With r2SCAN+rVV10, we obtain for a shorted capacitor of wurtzite Al0.67Sc0.33N (0001) on Pt(111) and under Nb-ended NbN(111) (8 cation planes thick, ordered alloy with zigzag chains of the rarer cation, fcc Pt and rock-salt NbN strained to fit the film, abrupt single-domain model, polarized away from the top interface) (remark: not checked against measurements; the top electrode is strained by up to 5.0%) a fraction of the bulk out-of-plane polarization retained at the center of the film of 105 %.
With r2SCAN+rVV10, we obtain for a shorted metal-ferroelectric-metal structure of Pca2_1 ZrO2(111) with Ru(0001) as top and bottom electrodes (6 cation planes thick, hcp Ru strained to fit the film, abrupt single-domain model, polarization counted from cubic fluorite, with 1/2 O removed for each outermost cation at its top interface, polarized away from the top interface) (remark: not checked against measurements) a fraction of the bulk out-of-plane polarization retained at the center of the film of 118 %.
Calculations on a shorted metal-ferroelectric-metal structure of Pca2_1 ZrO2(001) with Mo(110) as top and bottom electrodes (8 cation planes thick, bcc Mo strained to fit the film, abrupt single-domain model, polarization counted from cubic fluorite, with 1/2 N added for each outermost cation at its top interface, polarized away from the top interface) with r2SCAN+rVV10 (remark: not checked against measurements) yield a fraction of the bulk out-of-plane polarization retained at the center of the film of 96 %.
With r2SCAN+rVV10, we obtain for the short-circuited Pt/o-Hf0.5Zr0.5O2/Pt heterostructure (polar Pca2_1 phase, all layers (111)-oriented) (film thickness 8 cation planes, chemically ordered alloy, face-centered cubic platinum strained in-plane to match the film, atomically sharp interfaces, single-domain state, P measured from cubic fluorite) (remark: not checked against measurements; an electrode reconstructed) a fraction of the bulk out-of-plane polarization retained at the center of the film of 100 %.